{"formula": "clean (110) surface of tungsten", "case": "reaction TaCl5 → TaCl4* + Cl* at a full inhibitor layer of aniline (bound by aniline → C6H6N* + ½ H2; 2.7 per nm²), less one molecule per cell,, 1.48 nm² surface unit cell", "xc": "r2SCAN+rVV10", "Bader charge on the reacting Ta atom in the transition state [e]": 1.75, "Bader charge on the reacting Cl atom in the transition state [e]": -0.64}
{"formula": "bare cubic-phase TaN(100) with a distortion", "case": "reaction MoO2Cl2 → MoO2Cl* + Cl* at a full inhibitor layer of bis(dimethylamino)dimethylsilane (bound by SiMe2(NMe2)2 → SiC4H12N* + C2H6N*; 1.3 per nm²), less one molecule per cell,, 1.54 nm² surface unit cell", "xc": "r2SCAN+rVV10", "remark": "the ideal slab's distortion is peculiar to this cell", "Bader charge on the reacting Ta atom in the transition state [e]": 2.00, "Bader charge on the reacting N atom in the transition state [e]": -1.63, "Bader charge on the reacting Mo atom in the transition state [e]": 1.52, "Bader charge on the reacting Cl atom in the transition state [e]": -0.71}